Simulation summary

- Rb2YSbTe4 (space group P2/m, no. 10): PET-OMat-S (machine-learned potential) Voigt–Reuss–Hill shear modulus 15.65 GPa, E_VRH 38.95 GPa, polycrystalline Poisson's ratio ν (Hill average) 0.244, polycrystalline P-wave velocity 3.095 km/s, polycrystalline shear wave velocity 1.800 km/s, elastic-constant Debye temperature TD 176.3 K
- ZnIn2Se4 (space group R3m, no. 160): vdW-DF-cx Voigt–Reuss–Hill shear modulus 12.56 GPa, E_VRH 34.71 GPa, second-order elastic constant C11 75.06 GPa, second-order elastic constant C12 40.86 GPa, second-order elastic constant C13 32.60 GPa, second-order elastic constant C33 79.99 GPa